DFT results

compound  case  theory  remark  result
free pair of neutral rhenium and platinum atoms  best candidate found for the electronic ground state  scalar-relativistic r2SCAN  -  splitting between the two lowest-energy electron configurations found (R = 1.1 Å) 0.18 eV; splitting between the two lowest-energy electron configurations found (R = 1.2 Å) 0.05 eV; splitting between the two lowest-energy electron configurations found (R = 1.3 Å) 0.01 eV; splitting between the two lowest-energy electron configurations found (R = 1.4 Å) 0.26 eV; splitting between the two lowest-energy electron configurations found (R = 1.5 Å) 0.40 eV; splitting between the two lowest-energy electron configurations found (R = 1.6 Å) 0.33 eV
amorphous SiO2  reaction Si-O + HBr → Si-Br + H-O of one molecule with one Si-O bond, at one 1.63 Å bond picked for a low transition state, with the attacked Si bonded to 4 O, and the leaving O to 2 Si at an angle of 122° to the bond  rev-vdW-DF2 on r2SCAN+rVV10 geometries  the same calculation in r2SCAN+rVV10 missed its lab check on reaction energies; a learned potential made the glass  E(product) − E(empty glass) − E(free molecule) 0.43 eV
amorphous InGaZnO4 (cooled at 270 K/ps)  O atom (neighbours In at 2.11 Å (which has 5 O), In at 2.25 Å (6 O), In at 2.27 Å (6 O), In at 2.39 Å (6 O)), defect-free, quenched sample 3, 1 eV broadening, energy scale calibrated to ZnO's measured peak  LAK with a full core hole on r2SCAN geometries  such values missed their lab check; a learned potential made the glass  E_onset (O K-edge, σ = 0.25 Mb) 531.30 eV; O K-edge absorption centroid position in the 528–548 eV window 537.90 eV; photon energy of the 1st of 3 absorption maxima at the oxygen K edge 532.9 eV; O K-edge XAS peak position (peak 2 of 3) 537.3 eV; energy position of peak 3 of 3 in the O K-edge absorption spectrum 545.7 eV
a Si vacancy near the interface of SiO2 on the polar faces of 4H-SiC  0.7 Å into the 4H-SiC from interface 1, the Si face, (0001), of 4H-SiC against SiO2, at a site bonded to 3 C + 1 O  HISS  one site in one model; a metastable level in HSE06; the defect moves or rebonds away from this site; includes a wider rearrangement of the stack; not converged with the cell's size; the same calculation in HSE06 missed its lab check  Fermi level above the 4H-SiC VBM at which charge states +1 and -2 have equal formation energy 2.60 eV